Calculated properties

| Compound | Symmetry | Theory | Remark | Formation energy [eV per atom] |
|---|---|---|---|---|
| CuAuAgPSe4 | I-4, #82 | MACE-MPA-0 (machine-learned potential) | - | -0.1 |
| Pd5TiSi4 | P4/mmm, #123 | r²SCAN+D3(BJ)-ATM | - | -0.3 |
| Sn2NiOsNb2 | I-42d, #122 | PET-OMat-S (machine-learned potential) | - | -0.2 |
| Al2LaSb | P4/mmm, #123 | MACE-MPA-0 (machine-learned potential) | - | -0.4 |
| HfCdCu2Se2Te2 | Fmm2, #42 | MACE-MPA-0 (machine-learned potential) | - | -0.4 |
| BaLi2S2 | I4/mmm, #139 | PBEsol+D3 | - | -1.9 |
| YCuSi | P-6m2 | AM05 | - | -0.7 |
| SnTlYI6 | P312, #149 | BLYP | - | -1.2 |
| Tl2AgAsTe2 | I-4m2, #119 | HSE06 | - | -0.1 |
| SnTi2O6 | P-31m, #162 | r2SCAN | - | -2.8 |
| NbV2SiC4 | P3m1 | PBEsol | - | 0.1 |
| AuNiPdTi | I-4m2, #119 | optPBE-vdW | doubtful: it includes the strain energy of another functional's geometry | -0.4 |
| In5Sb3Te3 | Pmm2, #25 | rMS-RPBEl | - | -0.2 |
| Cd2SiGePAs3 | P1, #1 | PBEsol | - | -0.1 |
| PtRuGeSi | Pmc21, #26 | HSE06 | doubtful: it includes the strain energy of another functional's geometry | -0.7 |
| SbRhF6 | R-3, #148 | PBEsol | - | -1.9 |